Calculated properties

1. C on O's site in a stack of monoclinic HfO2(010) between TiN(001) electrodes with 3.7 more O per nm², 2.2 Å from the electrode's outer plane at interface 1, at a site bonded to 2 Hf + 1 Ti, 9.4×10¹³ per cm²: HSE06 (remark: one site in one model; not checked against measurements) formation energy at the electrode's Fermi level (against graphite and O2 molecules) 6.45 eV
2. Al on Hf's site in a stack of monoclinic HfO2(010) between W(110) electrodes, distance 3.0 Å to the electrode's outermost atomic plane, interface 1, bonds to 5 O, 9.4×10¹³ cm⁻²: PBEsol (remark: one site in one model; not checked against measurements) formation energy at the electrode's Fermi level (against fcc Al and hcp Hf) 0.88 eV
3. Ti vacancy in a stack of orthorhombic Hf0.5Zr0.5O2 between TiN(111) electrodes with 5.6 more O per nm², depth in electrode 2.3 Å (from interface 1), coordination 6 N, sheet density 6.3×10¹³ cm⁻²: PBEsol (remark: one site in one model; not checked against measurements) formation energy at the electrode's Fermi level (against hcp Ti) 3.71 eV
4. F_O in the TiN(001)–m-ZrO2(010)–TiN(001) capacitor stack, in m-ZrO2, 9.8 Å from the outermost atomic plane of the electrode at interface 1, coordinated by 3 Zr, 9.2×10¹³ cm⁻²: r2SCAN (remark: one site in one model; includes a wider rearrangement of the stack; not checked against measurements) formation energy at the electrode's Fermi level (against F2 molecules and O2 molecules) 0.51 eV
5. O vacancy in an Ru(0001)/amorphous SiO2/Ru(0001) stack with 1.1 more O per nm², 2.0 Å from the outermost atomic plane of the electrode at interface 1, coordinated by 1 Ru and 1 Si, 10.5×10¹³ cm⁻²: PBEsol (remark: one site in one model; not checked against measurements) formation energy at the electrode's Fermi level (against O2 molecules) 3.42 eV, scavenging energy to move this site's O into the electrode (negative if favourable) (between the electrode's inner atoms) 4.35 eV, energy to move this site's O to the nearer interface (negative if favourable) 0.15 eV
6. N on O's site in a stack of monoclinic HfO2(010) between Pt(111) electrodes, 1.3 Å from the outermost atomic plane of the electrode at interface 1, coordinated by 2 Hf and 1 Pt, 9.4×10¹³ cm⁻²: LAK (remark: one site in one model; the defect moves or rebonds away from this site; run without spin; not checked against measurements) formation energy at the electrode's Fermi level (against N2 molecules and O2 molecules) 3.07 eV
7. H_i in an m-HfO2(001) stack with Ti3AlC(001) electrodes on both sides, defect in the m-HfO2 layer, 8.5 Å away from the electrode's terminating plane at interface 1, at a density of 7.5 × 10¹³ cm⁻²: r2SCAN (remark: one site in one model; only one void was searched; not checked against measurements) formation energy at the electrode's Fermi level (against H2 molecules) 0.48 eV
8. extra O atom at an interstitial site in a stack of amorphous HfO2 between TaN(001) electrodes, located in the electrode at a distance of 3.3 Å from interface #1, areal concentration 8.0×10¹³ cm⁻²: r2SCAN (remark: one site in one model; includes a wider rearrangement of the stack; not checked against measurements) formation energy at the electrode's Fermi level (against O2 molecules) -1.03 eV